Simulation summary

HSE06 on r²SCAN geometries run on amorphous In-Ga-Zn oxide (In:Ga:Zn = 10:1:1), O atom (bonded to 3 In and 1 Zn; 3.26 Å from the defect) at an O vacancy with one H 2.6 Å away (charge -1; as H on metal; the missing O was bonded to 3 In; the metals nearest to the vacant site are In at 1.9 Å, In at 2.2 Å, In at 2.3 Å, In at 2.9 Å and Zn at 3.2 Å) (remark: such values missed their lab check; a learned potential made the glass; it may ionize in a larger cell; metals trap two of the electrons, and in HSE06 such forms are almost never as stable as charge +1) finished: ¹⁷O quadrupolar coupling constant C_Q = -2.10 MHz
LAK on r²SCAN geometries run on amorphous In-Zn-O with In:Zn = 1:1, O atom (bonded to 2 In and 2 Zn; 3.81 Å from the defect) at an O vacancy holding one H (charge +1; as H on metal; the missing O was bonded to 3 In; nearest metals In at 1.9 Å, In at 2.3 Å, In at 2.6 Å, Zn at 3.3 Å and Zn at 3.3 Å) (remark: such values missed their lab check; a learned potential made the glass; includes a lasting rearrangement of the glass) finished: ¹⁷O quadrupolar coupling constant C_Q = -1.14 MHz
LAK on r²SCAN geometries run on amorphous In-Ga-O with In:Ga = 1:2, O atom (bonded to 2 In and 1 Ga; 3.15 Å from the defect) at interstitial H (charge -1; as H on metal; nearest metals In at 1.8 Å, In at 2.0 Å, Ga at 2.7 Å, Ga at 2.9 Å and Ga at 3.0 Å) (remark: such values missed their lab check; a learned potential made the glass; usually not the lowest form at this charge) finished: ¹⁷O quadrupolar coupling constant C_Q = 4.78 MHz
HSE06 on r²SCAN geometries run on amorphous In-Zn-O with In:Zn = 2:1, O atom (bonded to 4 In at 2.05 to 2.23 Å), pristine, quenched model 8 (remark: such values missed their lab check; a learned potential made the glass; the sign means little, as η is near 1) finished: ¹⁷O quadrupolar coupling constant C_Q = 1.95 MHz
r2SCAN run on a-In2O3, O atom (bonded to 4 In at 2.18 to 2.20 Å), pristine, quenched model 6 (remark: such values missed their lab check; a learned potential made the glass) finished: ¹⁷O quadrupolar coupling constant C_Q = 3.47 MHz, EFG asymmetry parameter η = 0.18
r2SCAN run on amorphous In-Ga-O with In:Ga = 1:1, O atom (bonded to 3 Ga; 2.68 Å from the defect) at an O vacancy holding one H (charge +1; as H on metal; the missing O was bonded to 1 In and 2 Ga; nearest metals Ga at 1.9 Å, Ga at 1.9 Å, In at 2.4 Å, In at 3.4 Å and Ga at 3.5 Å) (remark: such values missed their lab check; a learned potential made the glass) finished: ¹⁷O quadrupolar coupling constant C_Q = 5.89 MHz, EFG asymmetry parameter η = 0.04
r2SCAN run on amorphous 1:4:1 indium-gallium-zinc oxide, O atom (of a hydroxyl; neighbours Ga at 1.93 Å (which has 5 O), Zn at 1.99 Å (3 O), In at 2.45 Å (5 O); H at 0.999 Å; 1.0 Å from the defect) at interstitial H (charge -1; as a hydroxyl; nearest metals Ga at 2.4 Å, Zn at 2.5 Å, Ga at 2.8 Å, In at 2.8 Å and Zn at 3.0 Å) (remark: such values missed their lab check; a learned potential made the glass; metals trap two of the electrons, and in HSE06 such forms are almost never as stable as charge +1; the sign means little, as η is near 1) finished: ¹⁷O quadrupolar coupling constant C_Q = 4.70 MHz, EFG asymmetry parameter η = 0.95
r2SCAN run on amorphous 2:3:1 indium-gallium-zinc oxide, O atom (bonded to 1 In, 1 Ga and 1 Zn; 2.84 Å from the defect) at interstitial H (charge -1; as H on metal; nearest metals In at 1.7 Å, Zn at 2.7 Å, Zn at 2.9 Å, Ga at 3.3 Å and Ga at 3.8 Å) (remark: such values missed their lab check; a learned potential made the glass; usually not the lowest form at this charge; includes a lasting rearrangement of the glass) finished: ¹⁷O quadrupolar coupling constant C_Q = 4.47 MHz, EFG asymmetry parameter η = 0.35
r2SCAN run on amorphous In-Zn oxide (In:Zn = 1:2), O atom (bonded to 2 In and 2 Zn at 2.02 to 2.22 Å), defect-free, quenched sample 3 (remark: such values missed their lab check; a learned potential made the glass) finished: ¹⁷O quadrupolar coupling constant C_Q = 2.21 MHz, EFG asymmetry parameter η = 0.12
HSE06 on r²SCAN geometries run on amorphous Ga-Zn-O with Ga:Zn = 5:1, O atom (bonded to 2 Ga and 1 Zn; 3.79 Å from the defect) at an O vacancy with one H 2.4 Å away (charge -1; as H on metal; the missing O was bonded to 3 Ga; the metals nearest to the vacant site are Ga at 1.5 Å, Ga at 1.7 Å, Ga at 2.1 Å, Ga at 3.1 Å and Zn at 3.4 Å) (remark: such values missed their lab check; a learned potential made the glass; metals trap two of the electrons) finished: ¹⁷O quadrupolar coupling constant C_Q = 6.10 MHz
LAK on r²SCAN geometries run on amorphous Ga-Zn-O with Ga:Zn = 1:5, O atom (bonded to 1 Ga and 2 Zn; 2.83 Å from the defect) at interstitial H (charge +1; as a hydroxyl; nearest metals Zn at 2.5 Å, Ga at 2.5 Å, Zn at 2.5 Å, Zn at 2.6 Å and Zn at 2.7 Å) (remark: such values missed their lab check; a learned potential made the glass) finished: ¹⁷O quadrupolar coupling constant C_Q = 3.90 MHz
HSE06 on r²SCAN geometries run on amorphous Ga-Zn-O with Ga:Zn = 1:1, O atom (bonded to 1 Ga and 2 Zn at 1.81 to 1.91 Å), pristine, quenched model 6 (remark: such values missed their lab check; a learned potential made the glass; the sign means little, as η is near 1) finished: ¹⁷O quadrupolar coupling constant C_Q = 4.80 MHz
HSE06 on r²SCAN geometries run on amorphous In-Zn-O with In:Zn = 1:3, O atom (bonded to 2 In and 2 Zn; 2.64 Å from the defect) at interstitial H (charge -1; as H on metal; nearest metals Zn at 1.7 Å, In at 1.9 Å, Zn at 2.2 Å, In at 2.5 Å and Zn at 2.9 Å) (remark: such values missed their lab check; a learned potential made the glass; usually not the lowest form at this charge) finished: ¹⁷O quadrupolar coupling constant C_Q = -2.57 MHz
r2SCAN run on amorphous 2:1:3 indium-gallium-zinc oxide, O atom (bonded to 2 In and 2 Zn at 1.92 to 2.28 Å), pristine, quenched model 5 (remark: such values missed their lab check; a learned potential made the glass) finished: ¹⁷O quadrupolar coupling constant C_Q = 2.17 MHz, EFG asymmetry parameter η = 0.69
LAK on r²SCAN geometries run on amorphous InGaZnO4 (cooled at 270 K/ps), O atom (bonded to 4 Zn; 3.09 Å from the defect) at an O vacancy with one H 4.0 Å away (charge +1; as H on metal; the missing O was bonded to 1 In and 2 Zn; the metals nearest to the vacant site are Zn at 1.8 Å, In at 2.2 Å, Zn at 2.3 Å, In at 2.8 Å and Ga at 3.1 Å) (remark: such values missed their lab check; a learned potential made the glass; includes a lasting rearrangement of the glass) finished: ¹⁷O quadrupolar coupling constant C_Q = 3.77 MHz
LAK on r²SCAN geometries run on amorphous 1:3:6 indium-gallium-zinc oxide, O atom (bonded to 1 Ga and 2 Zn; 3.12 Å from the defect) (the higher in coupling of 2 such) at interstitial H (charge -1; as H on metal; nearest metals Zn at 1.7 Å, Zn at 1.7 Å, Zn at 3.1 Å, Zn at 3.1 Å and Zn at 3.3 Å) (remark: such values missed their lab check; a learned potential made the glass; usually not the lowest form at this charge) finished: ¹⁷O quadrupolar coupling constant C_Q = 4.64 MHz
LAK on r²SCAN geometries run on amorphous Ga-Zn-O with Ga:Zn = 2:1, O atom (neighbours Ga at 1.83 Å (which has 4 O), Ga at 1.85 Å (4 O), Zn at 1.97 Å (4 O); 3.06 Å from the defect) at an O vacancy (charge +2; the missing O was bonded to 3 Ga; nearest metals Ga at 2.7 Å, Ga at 2.7 Å, Ga at 3.3 Å, Zn at 3.3 Å and Ga at 3.3 Å) (remark: such values missed their lab check; a learned potential made the glass) finished: ¹⁷O quadrupolar coupling constant C_Q = 5.27 MHz, EFG asymmetry parameter η = 0.63
HSE06 on r²SCAN geometries run on amorphous In-Ga-O with In:Ga = 1:5, O atom (bonded to 3 Ga at 1.88 to 1.91 Å) (the higher in coupling of 2 such), pristine, quenched model 5 (remark: such values missed their lab check; a learned potential made the glass) finished: ¹⁷O quadrupolar coupling constant C_Q = 6.69 MHz
HSE06 on r²SCAN geometries run on amorphous 2:1:1 indium-gallium-zinc oxide, O atom (bonded to 2 In, 1 Ga and 1 Zn; 2.71 Å from the defect) at an O vacancy holding one H (charge -1; as H on metal; the missing O was bonded to 1 In and 2 Ga; nearest metals Ga at 1.9 Å, Ga at 2.0 Å, In at 2.3 Å, In at 3.0 Å and Zn at 3.5 Å) (remark: such values missed their lab check; a learned potential made the glass; it may ionize in a larger cell; metals trap two of the electrons, and in HSE06 such forms are almost never as stable as charge +1) finished: ¹⁷O quadrupolar coupling constant C_Q = -2.21 MHz
LAK on r²SCAN geometries run on amorphous Ga-Zn-O with Ga:Zn = 1:2, O atom (bonded to 2 Ga and 1 Zn; to 2 Ga and 2 Zn without the defect; 2.93 Å from the defect) at interstitial H (charge -1; as H on metal; nearest metals Zn at 1.6 Å, Zn at 1.7 Å, Ga at 2.7 Å, Zn at 3.0 Å and Ga at 3.5 Å) (remark: such values missed their lab check; a learned potential made the glass; usually not the lowest form at this charge; includes a lasting rearrangement of the glass) finished: ¹⁷O quadrupolar coupling constant C_Q = 3.53 MHz
HSE06 on r²SCAN geometries run on amorphous In-Ga-O with In:Ga = 2:1, O atom (bonded to 4 In; 3.31 Å from the defect) at an O vacancy (charge +2; the missing O was bonded to 3 In; nearest metals In at 2.2 Å, In at 2.3 Å, In at 2.5 Å, In at 3.4 Å and In at 3.4 Å) (remark: such values missed their lab check; a learned potential made the glass; the sign means little, as η is near 1) finished: ¹⁷O quadrupolar coupling constant C_Q = 3.12 MHz
r2SCAN run on amorphous 3:1:1 indium-gallium-zinc oxide, O atom (bonded to 2 In and 1 Ga at 1.81 to 2.18 Å), pristine, quenched model 6 (remark: such values missed their lab check; a learned potential made the glass) finished: ¹⁷O quadrupolar coupling constant C_Q = 4.82 MHz, EFG asymmetry parameter η = 0.45
LAK on r²SCAN geometries run on amorphous In-Ga oxide (In:Ga = 3:1), O atom (bonded to 3 In; 2.75 Å from the defect) at an O vacancy holding two H (charge +2; as one H on metal and a hydroxyl; the missing O was bonded to 4 In; nearest metals In at 2.2 Å, In at 2.2 Å, In at 2.2 Å, In at 2.7 Å and In at 3.8 Å) (remark: such values missed their lab check; a learned potential made the glass) finished: ¹⁷O quadrupolar coupling constant C_Q = 2.99 MHz
r2SCAN run on amorphous In-Zn oxide (In:Zn = 5:1), O atom (bonded to 1 In and 3 Zn; 2.56 Å from the defect) at an O vacancy with one H 2.8 Å away (charge -1; as H on metal; the missing O was bonded to 2 In and 1 Zn; the metals nearest to the vacant site are In at 1.8 Å, Zn at 1.9 Å, In at 2.5 Å, Zn at 2.7 Å and In at 3.6 Å) (remark: such values missed their lab check; a learned potential made the glass; it may ionize in a larger cell; metals trap two of the electrons, and in HSE06 such forms are almost never as stable as charge +1) finished: ¹⁷O quadrupolar coupling constant C_Q = 0.88 MHz, EFG asymmetry parameter η = 0.36